Calculations on the dissociation of adsorbed NH₃ to adsorbed NH₂ and H on Mo(321) with 1.8 preadsorbed acetylacetonate ligands per nm² (1.67 nm² cell, acac: acetylacetonate) with rev-vdW-DF2 (remark: this method missed its lab check on clean surfaces' barriers; the layer has a lower arrangement that the search missed; the clean surface's cell may differ in width) yield a coverage-induced shift of the transition-state energy from its clean-surface value, both relative to the gas phase of 0.04 eV.
Calculations on the reaction Rh(EtCp)(chd)* → Rh(EtCp)* + chd* on Rh(211) precovered with 7.9 NH per nm² (1.78 nm² cell, chd: 1,3-cyclohexadiene) with rev-vdW-DF2 (remark: this method missed its lab check on clean surfaces' barriers; it binds differently on the clean surface) yield a coverage-induced shift of the transition-state energy from its clean-surface value, both relative to the gas phase of 3.51 eV.
Calculations on HCOOH* → CHOH* + O* on Ru(101̄5) precovered with 0.6 cymene nm⁻² (1.69 nm² cell, cymene: p-cymene) with r2SCAN+rVV10//rev-vdW-DF2 (remark: the same calculation in rev-vdW-DF2 missed its lab check on clean surfaces' barriers; the barrier may be far too high, as the path may not begin at the reactant's lowest pose; the search may have missed a lower arrangement of the layer; the clean surface was searched harder than the layer; the clean surface's value is doubtful; the clean surface's cell may differ in width) yield a coverage-induced shift of the transition-state energy from its clean-surface value, both relative to the gas phase of 0.09 eV.